Computed values

Mg2YAg (Cmcm), neutral yttrium on the magnesium site, 32-atom simulation cell
functional: r2SCAN
mean outward shift of the defect site's first shell of neighbours: 0.063 Å
largest shift of a host atom: 0.086 Å

V8Mo (I4/mmm), (100) surface, 8.9 Å film
functional: HISS
calculated band gap: 0.00 eV

InTaO4 (C2/m), (001) surface, 19.9 Å film
functional: HSE06
calculated smallest direct gap: 4.492 eV

AgCu2Al4 (R-3m)
functional: LDA
density of states within about 0.4 eV of the Fermi level: 0.290 states/eV per atom

VW2Si6 (I4/mmm)
functional: optB88-vdW
remark: doubtful: it includes the strain energy of another functional's geometry
formation energy: -0.14 eV/atom

TaWV2S8 (Pmm2)
functional: rVV10
lattice constant a: 3.259 Å
lattice constant b: 12.20 Å
lattice constant c: 5.648 Å

Ca2LaNbO6 (R3), sulfur at the oxygen position (next to 2 Ca, 1 La and 1 Nb), substituted fraction x = 1/18
functional: optB88-vdW
calculated widest gap near the Fermi level: 2.860 eV
calculated gap between filled and empty levels: 2.860 eV

ilmenite-type LiNbO3 (R-3), Na substituting for Nb, 1 in 8
functional: PBEsol
net spin moment of the cell: 4 μB
largest spin moment on one atom: 0.696 μB

Cs2PaF7(001) (C2/c), 13.9 Å thick film
functional: PBEsol
electron affinity: 3.54 eV

Mg3LaRh8 (Cm), neutral rhodium vacancy (site 2 of 4), 36-atom simulation cell
functional: r2SCAN
largest shift of a host atom: 0.178 Å

ThNF (R-3m)
functional: r2SCAN
volume: 15.7 Å³/atom

Ti3SiGe2 (P63/mmc), neutral Si vacancy, 36-atom cell, from the pure elements
functional: HSE06
remark: doubtful: it includes the strain energy of another functional's geometry
formation energy: 2.94 eV

Ta2Fe3Co, slab model of the (10-10) surface, ~12 Å thick, indexed on the ordered crystal's axes, outermost Fe replaced by Ru
functional: r2SCAN
density of states within about 0.2 eV of the Fermi level: 1.045 states/eV per atom
spin polarisation near the Fermi level: -10.01 %
largest spin moment on one atom: 2.549 μB

ZnTiN2 (I-42d), neutral zinc vacancy, 40-atom simulation cell
functional: r2SCAN+D3(BJ)-ATM
net spin moment of the cell: 2 μB
largest spin moment on one atom: 0.272 μB

ordered Sc0.5In0.5N(100) (Pmma), 11.3 Å thick film
functional: HSE06
ionization energy: 4.18 eV

Ti2NbZn3 (P4/mmm), tantalum at the titanium position, substituted fraction x = 1/8
functional: PBEsol
substitution energy: 0.41 eV